thermal ALD of Rh on Rh(111) using Rh(acac)(cod) and O$_{2}$, doses: 10 Pa for 2 s then 100 Pa for 10 s, with 5 s purges, acac: acetylacetonate, cod: 1,5-cyclooctadiene | a mean-field microkinetic model on r2SCAN+rVV10//rev-vdW-DF2 (worse than guessing on published processes) (remark: this model missed its lab check; the model has no sink for the precursor's carbon, so any that stays limits growth; no sign that the precursor is stable; the slab's lower magnetic state isn't used) | upper temperature limit of the ALD window (scanned from 50 to 400 °C): 400 °C